First-principles data

Within HSE, interstitial H near the interface of SiO2 on 4H-SiC(1-100) (5.6 Å into the 4H-SiC from interface 2, bonded to 1 C at charge +1, bonded to 4 Si at charge -1) (remark: one site in one model; a metastable level; this method missed its lab check) is found to have a transition level above valence band of amorphous SiO2 (0/-1) of 3.64 eV and a transition level below conduction band of amorphous SiO2 (0/-1) of 3.83 eV.